monoclinic GaCr5S8 (Cm, no. 8) was studied in r2SCAN shifted to the HSE06 gap, where its calculated offset of the absorption onset above the band gap equals 0.22 eV, its direct absorption onset at α = 10 μm⁻¹ equals 2.56 eV, its coefficient of direct absorption for 589 nm light equals 0.00 per μm and its maximum theoretical PV efficiency for a 0.5-micrometer-thick absorber (direct absorption only) equals 15.0 %.

Within DFT-HSE06, tetragonal SrGe2As2 (P42mc, no. 105) is found to have a calculated minimum direct band gap of 0.71 eV and a calculated E_gap with SO coupling of 0.51 eV.

Within DFT-r2SCAN, Ba3Pd2Pt7 (R-3m) is found to have an interband ε_2 at 3 eV of 11 and an interband ε_2 at 5 eV of 6.2.

orthorhombic Mg8Au2Ge (Immm, no. 71) was studied in DFT-r2SCAN, where its number of 5d electrons per gold atom in filled states equals 9.8, its centre of gravity of the occupied Au 5d states with respect to the Fermi energy equals -5.28 eV, its number of 4s electrons per germanium atom in filled states equals 1.8, its centre of gravity of the occupied Ge 4s states with respect to the Fermi energy equals -8.65 eV, its number of 4p electrons per germanium atom in filled states equals 4.4 and its centre of gravity of the occupied Ge 4p states with respect to the Fermi energy equals -2.92 eV.